Relaxed structures from a DFT study of MeCp adsorbed on Rh(100)

They can include metastable forms and reference structures, such as a clean host or a free molecule. Learned potentials proposed many of the starting structures, and made any amorphous part.

A slab (C6H7Rh80), relaxed in rev-vdW-DF2 with the first 48 atoms held:
93
Lattice="10.7803 0 0 0 10.7803 0 0 0 25" pbc="T T F"
Rh 0 0 6
Rh 2.695 0 6
Rh 5.39 0 6
Rh 8.085 0 6
Rh 0 2.695 6
Rh 2.695 2.695 6
Rh 5.39 2.695 6
Rh 8.085 2.695 6
Rh 0 5.39 6
Rh 2.695 5.39 6
Rh 5.39 5.39 6
Rh 8.085 5.39 6
Rh 0 8.085 6
Rh 2.695 8.085 6
Rh 5.39 8.085 6
Rh 8.085 8.085 6
Rh 1.347 1.347 7.906
Rh 4.043 1.347 7.906
Rh 6.738 1.347 7.906
Rh 9.433 1.347 7.906
Rh 1.347 4.043 7.906
Rh 4.043 4.043 7.906
Rh 6.738 4.043 7.906
Rh 9.433 4.043 7.906
Rh 1.347 6.738 7.906
Rh 4.043 6.738 7.906
Rh 6.738 6.738 7.906
Rh 9.433 6.738 7.906
Rh 1.347 9.433 7.906
Rh 4.043 9.433 7.906
Rh 6.738 9.433 7.906
Rh 9.433 9.433 7.906
Rh 0 0 9.811
Rh 2.695 0 9.811
Rh 5.39 0 9.811
Rh 8.085 0 9.811
Rh 0 2.695 9.811
Rh 2.695 2.695 9.811
Rh 5.39 2.695 9.811
Rh 8.085 2.695 9.811
Rh 0 5.39 9.811
Rh 2.695 5.39 9.811
Rh 5.39 5.39 9.811
Rh 8.085 5.39 9.811
Rh 0 8.085 9.811
Rh 2.695 8.085 9.811
Rh 5.39 8.085 9.811
Rh 8.085 8.085 9.811
Rh 1.353 1.35 11.731
Rh 4.041 1.348 11.748
Rh 6.737 1.348 11.729
Rh 9.432 1.349 11.738
Rh 1.348 4.037 11.744
Rh 4.034 4.033 11.744
Rh 6.735 4.044 11.729
Rh 9.431 4.045 11.734
Rh 1.346 6.737 11.731
Rh 4.042 6.736 11.73
Rh 6.736 6.736 11.726
Rh 9.43 6.737 11.727
Rh 1.351 9.437 11.742
Rh 4.041 9.438 11.739
Rh 6.737 9.43 11.727
Rh 9.432 9.431 11.734
Rh 8.075 2.697 13.55
Rh 2.695 5.405 13.55
Rh 10.771 8.074 13.55
Rh 0.007 0.008 13.599
Rh 2.709 2.716 13.649
Rh 5.413 2.698 13.551
Rh 10.777 2.684 13.603
Rh 5.389 5.391 13.556
Rh 8.084 5.39 13.555
Rh 10.771 5.405 13.553
Rh 2.696 8.069 13.552
Rh 5.391 8.084 13.554
Rh 8.084 8.085 13.554
Rh 2.691 10.763 13.629
Rh 5.411 10.772 13.551
Rh 8.075 10.776 13.551
C 0.565 0.557 15.581
C 0.443 2.033 15.589
C 1.804 2.583 15.645
C 2.008 0.216 15.656
C 2.74 1.483 15.65
H 3.762 1.561 16.021
H 10.4 2.512 16.131
H 2.022 3.56 16.08
H 1.966 8.893 16.168
H 10.626 10.733 16.151
H 3.56 9.665 16.387
C 2.476 9.821 16.477
H 2.24 9.996 17.544

A slab (C6H7Rh80), relaxed in rev-vdW-DF2 with the first 48 atoms held:
93
Lattice="10.7803 0 0 0 10.7803 0 0 0 25" pbc="T T F"
Rh 0 0 6
Rh 2.695 0 6
Rh 5.39 0 6
Rh 8.085 0 6
Rh 0 2.695 6
Rh 2.695 2.695 6
Rh 5.39 2.695 6
Rh 8.085 2.695 6
Rh 0 5.39 6
Rh 2.695 5.39 6
Rh 5.39 5.39 6
Rh 8.085 5.39 6
Rh 0 8.085 6
Rh 2.695 8.085 6
Rh 5.39 8.085 6
Rh 8.085 8.085 6
Rh 1.347 1.347 7.906
Rh 4.043 1.347 7.906
Rh 6.738 1.347 7.906
Rh 9.433 1.347 7.906
Rh 1.347 4.043 7.906
Rh 4.043 4.043 7.906
Rh 6.738 4.043 7.906
Rh 9.433 4.043 7.906
Rh 1.347 6.738 7.906
Rh 4.043 6.738 7.906
Rh 6.738 6.738 7.906
Rh 9.433 6.738 7.906
Rh 1.347 9.433 7.906
Rh 4.043 9.433 7.906
Rh 6.738 9.433 7.906
Rh 9.433 9.433 7.906
Rh 0 0 9.811
Rh 2.695 0 9.811
Rh 5.39 0 9.811
Rh 8.085 0 9.811
Rh 0 2.695 9.811
Rh 2.695 2.695 9.811
Rh 5.39 2.695 9.811
Rh 8.085 2.695 9.811
Rh 0 5.39 9.811
Rh 2.695 5.39 9.811
Rh 5.39 5.39 9.811
Rh 8.085 5.39 9.811
Rh 0 8.085 9.811
Rh 2.695 8.085 9.811
Rh 5.39 8.085 9.811
Rh 8.085 8.085 9.811
Rh 1.35 1.349 11.734
Rh 6.736 1.349 11.734
Rh 9.435 1.348 11.738
Rh 4.042 1.351 11.727
Rh 1.349 4.045 11.729
Rh 4.041 4.045 11.726
Rh 6.735 4.043 11.727
Rh 9.433 4.043 11.729
Rh 1.338 6.746 11.743
Rh 4.041 6.738 11.731
Rh 6.742 6.74 11.74
Rh 9.433 6.739 11.747
Rh 1.342 9.433 11.745
Rh 4.042 9.434 11.73
Rh 6.742 9.43 11.742
Rh 9.434 9.427 11.731
Rh 5.379 0.009 13.55
Rh 0.002 2.705 13.55
Rh 2.71 0.009 13.553
Rh 10.769 0.002 13.603
Rh 2.695 2.697 13.555
Rh 5.39 2.697 13.554
Rh 8.081 2.705 13.55
Rh 0.004 5.368 13.55
Rh 2.696 5.391 13.556
Rh 5.39 5.39 13.554
Rh 8.077 5.369 13.551
Rh 0.022 8.071 13.65
Rh 2.711 8.085 13.55
Rh 5.374 8.084 13.552
Rh 8.069 8.089 13.629
Rh 8.093 10.773 13.599
C 10.669 8.976 15.645
C 8.642 10.213 15.581
C 10.117 10.336 15.589
C 9.571 8.039 15.652
C 8.303 8.77 15.656
H 9.65 7.017 16.022
H 10.596 0.381 16.129
H 0.867 8.762 16.08
H 8.037 0.152 16.15
H 6.198 8.809 16.161
H 6.972 7.217 16.387
C 7.125 8.302 16.474
H 7.294 8.542 17.541

A slab (C6H7Rh80), relaxed in rev-vdW-DF2 with the first 48 atoms held:
93
Lattice="10.7803 0 0 0 10.7803 0 0 0 25" pbc="T T F"
Rh 0 0 6
Rh 2.695 0 6
Rh 5.39 0 6
Rh 8.085 0 6
Rh 0 2.695 6
Rh 2.695 2.695 6
Rh 5.39 2.695 6
Rh 8.085 2.695 6
Rh 0 5.39 6
Rh 2.695 5.39 6
Rh 5.39 5.39 6
Rh 8.085 5.39 6
Rh 0 8.085 6
Rh 2.695 8.085 6
Rh 5.39 8.085 6
Rh 8.085 8.085 6
Rh 1.347 1.347 7.906
Rh 4.043 1.347 7.906
Rh 6.738 1.347 7.906
Rh 9.433 1.347 7.906
Rh 1.347 4.043 7.906
Rh 4.043 4.043 7.906
Rh 6.738 4.043 7.906
Rh 9.433 4.043 7.906
Rh 1.347 6.738 7.906
Rh 4.043 6.738 7.906
Rh 6.738 6.738 7.906
Rh 9.433 6.738 7.906
Rh 1.347 9.433 7.906
Rh 4.043 9.433 7.906
Rh 6.738 9.433 7.906
Rh 9.433 9.433 7.906
Rh 0 0 9.811
Rh 2.695 0 9.811
Rh 5.39 0 9.811
Rh 8.085 0 9.811
Rh 0 2.695 9.811
Rh 2.695 2.695 9.811
Rh 5.39 2.695 9.811
Rh 8.085 2.695 9.811
Rh 0 5.39 9.811
Rh 2.695 5.39 9.811
Rh 5.39 5.39 9.811
Rh 8.085 5.39 9.811
Rh 0 8.085 9.811
Rh 2.695 8.085 9.811
Rh 5.39 8.085 9.811
Rh 8.085 8.085 9.811
Rh 4.042 1.348 11.729
Rh 6.741 1.349 11.727
Rh 9.434 1.349 11.726
Rh 1.346 1.35 11.729
Rh 4.042 4.044 11.748
Rh 6.732 4.045 11.74
Rh 9.434 4.043 11.731
Rh 1.357 4.051 11.743
Rh 1.353 6.737 11.744
Rh 4.042 6.732 11.731
Rh 6.734 6.735 11.742
Rh 9.434 6.739 11.731
Rh 1.345 9.434 11.734
Rh 4.041 9.433 11.737
Rh 6.74 9.434 11.734
Rh 9.434 9.436 11.727
Rh 2.693 0.01 13.55
Rh 8.097 8.094 13.55
Rh 0 0.002 13.555
Rh 5.395 0.011 13.55
Rh 8.086 0.002 13.554
Rh 2.692 2.673 13.55
Rh 5.398 2.675 13.551
Rh 8.086 2.694 13.554
Rh 10.779 2.696 13.556
Rh 2.674 5.377 13.647
Rh 5.408 5.394 13.632
Rh 8.102 5.389 13.552
Rh 10.766 5.39 13.55
Rh 2.707 8.087 13.603
Rh 5.383 8.079 13.599
Rh 10.766 8.094 13.553
C 2.819 6.269 15.643
C 4.834 7.526 15.582
C 3.358 7.635 15.588
C 3.928 5.343 15.653
C 5.187 6.087 15.66
H 3.857 4.319 16.02
H 1.845 6.045 16.083
H 5.431 8.252 16.15
H 2.871 8.454 16.131
H 7.295 6.14 16.151
H 6.53 4.545 16.393
C 6.371 5.63 16.474
H 6.208 5.877 17.54

A slab (C6H7Rh80), relaxed in rev-vdW-DF2 with the first 48 atoms held:
93
Lattice="10.7803 0 0 0 10.7803 0 0 0 25" pbc="T T F"
Rh 0 0 6
Rh 2.695 0 6
Rh 5.39 0 6
Rh 8.085 0 6
Rh 0 2.695 6
Rh 2.695 2.695 6
Rh 5.39 2.695 6
Rh 8.085 2.695 6
Rh 0 5.39 6
Rh 2.695 5.39 6
Rh 5.39 5.39 6
Rh 8.085 5.39 6
Rh 0 8.085 6
Rh 2.695 8.085 6
Rh 5.39 8.085 6
Rh 8.085 8.085 6
Rh 1.347 1.347 7.906
Rh 4.043 1.347 7.906
Rh 6.738 1.347 7.906
Rh 9.433 1.347 7.906
Rh 1.347 4.043 7.906
Rh 4.043 4.043 7.906
Rh 6.738 4.043 7.906
Rh 9.433 4.043 7.906
Rh 1.347 6.738 7.906
Rh 4.043 6.738 7.906
Rh 6.738 6.738 7.906
Rh 9.433 6.738 7.906
Rh 1.347 9.433 7.906
Rh 4.043 9.433 7.906
Rh 6.738 9.433 7.906
Rh 9.433 9.433 7.906
Rh 0 0 9.811
Rh 2.695 0 9.811
Rh 5.39 0 9.811
Rh 8.085 0 9.811
Rh 0 2.695 9.811
Rh 2.695 2.695 9.811
Rh 5.39 2.695 9.811
Rh 8.085 2.695 9.811
Rh 0 5.39 9.811
Rh 2.695 5.39 9.811
Rh 5.39 5.39 9.811
Rh 8.085 5.39 9.811
Rh 0 8.085 9.811
Rh 2.695 8.085 9.811
Rh 5.39 8.085 9.811
Rh 8.085 8.085 9.811
Rh 4.041 1.345 11.727
Rh 6.737 1.345 11.734
Rh 1.344 1.353 11.74
Rh 9.436 1.352 11.742
Rh 1.346 4.043 11.748
Rh 4.042 4.043 11.729
Rh 6.737 4.044 11.738
Rh 9.438 4.043 11.731
Rh 1.34 6.729 11.743
Rh 4.04 6.74 11.729
Rh 6.737 6.74 11.734
Rh 9.433 6.732 11.744
Rh 1.347 9.431 11.731
Rh 4.041 9.431 11.726
Rh 6.735 9.432 11.727
Rh 9.431 9.432 11.731
Rh 5.381 5.392 13.55
Rh 8.076 10.768 13.55
Rh 2.696 -0.001 13.554
Rh 5.388 -0.001 13.554
Rh 2.715 2.687 13.551
Rh 5.38 2.691 13.55
Rh 8.091 2.702 13.599
Rh 10.777 2.677 13.634
Rh 0.013 5.411 13.645
Rh 2.718 5.394 13.551
Rh 8.084 5.378 13.602
Rh 0 8.1 13.55
Rh 2.694 8.086 13.556
Rh 5.389 8.085 13.555
Rh 8.076 8.099 13.553
Rh 0.001 10.763 13.552
C 8.641 3.252 15.583
C 8.54 4.729 15.587
C 9.91 5.259 15.64
C 10.077 2.89 15.662
C 0.048 4.144 15.652
H 1.073 4.21 16.018
H 7.725 5.221 16.131
H 10.14 6.231 16.083
H 10.008 0.783 16.151
H 7.91 2.659 16.15
H 0.829 1.534 16.39
C 10.526 1.702 16.474
H 10.284 1.865 17.541
